When hexagonal PrAuGe (space group P6<sub>3</sub>mc, No. 186) is calculated with r2SCAN, the volume per atom is 23.2 Å^3/atom.
Measurements on AsI3 (D0_5, trigonal, R-3) find a formation enthalpy of -58.2 kJ/mol, or -0.151 eV/atom (298 K). When trigonal arsenic triiodide (space group P-31m, No. 162) is calculated with r²SCAN+rVV10, the enthalpy of formation is -0.19 eV atom⁻¹.
We ran r²SCAN shifted to the HSE06 gap on Mn2Zr3S8 (space group C2/m) and found that its 589 nm refractive index for polarization 26° off the c-axis is 3.44, its real part of the refractive index at 589 nm with the electric field 31° off the a axis is 3.60 and its n (E ∥ b, λ = 589 nm) is 3.69.
We ran r2SCAN on hexagonal Zr<sub>6</sub>MoSb<sub>2</sub> (space group P-62m, No. 189) and found that its interband contribution to ε<sub>2</sub> at 3 eV is 15 and its interband contribution to ε<sub>2</sub> at 5 eV is 10.
We ran r2SCAN on orthorhombic Gd<sub>2</sub>UO<sub>6</sub> (space group Immm, No. 71) and found that its electron effective mass is 4.00 m_0.
We ran r2SCAN on orthorhombic Y<sub>2</sub>Al<sub>2</sub>GeSi (space group Amm2, No. 38) and found that its nearest-neighbour bond length d(Al–Si) is 2.66 angstrom, its nearest-neighbour bond length d(Al–Ge) is 2.71 angstrom, its nearest-neighbour bond length d(Y–Si) is 2.93 angstrom and its nearest-neighbour bond length d(Y–Ge) is 2.94 angstrom.
We ran r2SCAN on tetragonal ZrMnGe (space group P4/nmm, No. 129) and found that its volume per atom is 17.4 Å^3/atom.
We ran r2SCAN on cubic Li<sub>2</sub>MgSi (space group P-43m, No. 215) and found that its avg. Bader vol. (Li) is 3.8 Å3, its avg. Bader vol. (Mg) is 7.1 Å3 and its avg. Bader vol. (Si) is 49.3 Å3.